formula  symmetry  system  theory  remark  result
Cs<sub>2</sub>Te<sub>2</sub>  Pbam  As substitutional on Te  DFT-HSE06  -  transition level above valence band (+1/0) 0.07 eV; transition level below conduction band (+1/0) 1.76 eV; transition level above valence band (0/-1) 0.93 eV; transition level below conduction band (0/-1) 0.90 eV
SmSbTe  P4/nmm  -  r2SCAN+rVV10  -  volume 29 Å³ per atom
tetragonal TmNi2B2C  I4/mmm  (101) surface plane, terminated by half a layer of Tm over Ni  DFT-r2SCAN  -  tensile surface stress averaged over directions 1.2 N/m
MgCaBaSbP  Cmc2<sub>1</sub>  O substitutional on Sb, Δμ at the growth limit of lowest defect ΔH<sub>f</sub>  r2SCAN+rVV10 with HSE06 band edges  -  formation energy with Fermi level in mid gap 2.26 eV
Al<sub>2</sub>Eu  Fd-3m  (111) surface plane, outermost layer a half-occupied layer of Al, subsurface Eu  DFT-r2SCAN  -  outer atoms move out from slab middle (Al) -0.21 Å
wurtzite AlSb  -  missing Sb atom  DD-RSH-CAM  further charges may be stable  transition level above valence band (-1/-3) 1.14 eV; transition level below conduction band (-1/-3) 0.56 eV
AgZnNiF6  C2/c  (010) surface, ending in Zn over 2 F and NiF2  r2SCAN+U  -  outer atoms move out from slab middle (Zn) -0.24 Å
4H-SiC  P63mc  Ga on Si's site next to Ga on Si's site  DFT-HSE06  shallow levels aren't counted  highest stable charge 0 e; lowest stable charge -2 e
K<sub>3</sub>BAs<sub>2</sub>  C2/c  Si substitutional on B, Δμ at the growth limit of lowest defect ΔH<sub>f</sub>  r2SCAN+rVV10 with HSE06 band edges  -  formation energy with Fermi level at valence band top (charge +1) 1.08 eV; formation energy with Fermi level at valence band top (charge 0) 1.51 eV; formation energy with Fermi level at valence band top (charge -1) 2.79 eV; formation energy with Fermi level at valence band top (charge -2) 5.47 eV
MgCd4Te5  I-4m2  (001) surface, ending in half a plane of Cd over Te, Cd, Te, Cd, Te and Mg, from the bulk band edges  r2SCAN+rVV10  -  electron affinity 3.9 eV
ordered Hf<sub>0.75</sub>Zr<sub>0.25</sub>O<sub>2</sub>  P-1  neutral missing Zr atom, Zr-rich  DFT-r2SCAN  -  change of net moment 0.0 μB
AlCd<sub>2</sub>AgS<sub>4</sub>  I-42m  H in an interstitial position  r2SCAN with HSE06 band edges  -  transition level above valence band (+1/-1) 2.02 eV; transition level below conduction band (+1/-1) 0.45 eV
Li<sub>2</sub>Mg<sub>2</sub>S<sub>3</sub>O<sub>12</sub>  Pbcn  missing O atom, Wyckoff position 8d at (0.18, 0.17, 0.74)  r2SCAN with HSE06 band edges  further charges may be stable  unpaired electrons (charge +2) 0.00; unpaired electrons (charge +1) 1; unpaired electrons (charge 0) 0.00
Cr<sub>2</sub>AgS<sub>4</sub>  Fd-3m  neutral missing Ag atom, Ag-rich  DFT-r2SCAN  -  defect formation energy 1.4 eV
monoclinic Ga<sub>2</sub>O<sub>3</sub>  -  Cl substitutional on O  DFT-HSE06  shallow levels aren't counted  only stable charge 1 e
AlCo<sub>2</sub>U<sub>2</sub>  P4/mbm  (201) surface plane, outermost layer Co, subsurface U  DFT-r2SCAN  -  outer atoms move out from slab middle (Co) -0.64 Å